First-principles data

With r2SCAN+U+rVV10, we obtain for monoclinic ruthenium iridium oxide (RuIrO5) (space group P2_1/c, No. 14) a max. atomic moment of 1.17 Bohr magnetons, a saturation magnetization of 0.00 T, a spin polarization ratio at the Fermi energy (absolute value) of 0.00 % and an energy of the lowest non-ferromagnetic order relative to the ferromagnetic state of -167 meV per magnetic atom.
Calculations on SrGaSn5 (space group P1) with r²SCAN yield a theoretical density of 5.34 g/cc, an E_compound − E_competing phases of 102 meV per atom, a cohesive energy of 3.17 eV per atom and a total DOS at the Fermi energy of 0.54 per eV per atom.